Calculated properties

- Ag₂TeBr₆ (R3̄): r2SCAN calculated band gap 2.15 eV
- AuPd₂In (P4/mmm): PET-OMAD-S (machine-learned potential) shear modulus (Hill average) 50.91 GPa, Young's modulus (Hill average) 137.7 GPa, elastic constant C11 212.2 GPa, elastic constant C12 110.5 GPa, elastic constant C13 140.5 GPa, elastic constant C33 186.5 GPa